formula & case & functional & remark & result \\
\hline
Zn/Zr co-substituted wurtzite AlN with cation-site fractions of 8.33% Zn and 8.33% Zr & σ = 0, Al$_{40}$Zn$_4$Zr$_4$N$_{48}$ SQS (one configuration), homogeneous P reversal, wurtzite → h-BN-like → inverted wurtzite & r²SCAN+rVV10 & - & mean anion shift relative to the cation sublattice 1.142 Å; effective charge per anion over the polarisation reversal path -2.97 e \\
InF3(01-12) & reaction In* + 3 F* + CH3OH(g) → In vacancy + InF2(OCH3)(g) + HF(g) at a top In atom (originally bonded to 6 F), 1.17 nm² cell & r²SCAN+rVV10 & this method missed its lab check on which materials etch & overall reaction energy, normalised to the number of atoms removed 5.37 eV \\
the gas-phase reaction NbCl5(NMe3) → NbCl5 + NMe3 & - & PBE0-D3(BJ) & not checked against measurements & DH_298 (bond dissociation enthalpy) 85.3 kJ/mol; entropy of reaction at 298 K and 1 bar 183 J/(mol K) \\
3C-SiC (F-43m) containing 1.8×10²¹ cm⁻³ of substitutional Al_C (3.7% of the C sublattice) & neutral dopants in a periodic supercell, undoped r2SCAN lattice parameters, without SOC & HSE06 on r²SCAN geometries & not checked against measurements & calculated undoped host band gap 2.224 eV \\